First-principles data

Task: estimate the r2SCAN+rVV10 result for the reaction Ga-O + H2 → Ga-H + H-O of one molecule with one Ga-O bond in InGaZnO4 glass (at one 2.01 Å bond picked as typical, with the attacked Ga bonded to 5 O, and the leaving O to 2 Ga and 2 Zn at angles of 89°, 106° and 126° to the bond, before the molecule comes) (remark: a learned potential made the glass).
Answer: partial charge of the attacked gallium from Bader analysis 1.92 e and Bader charge on the leaving O atom -1.31 e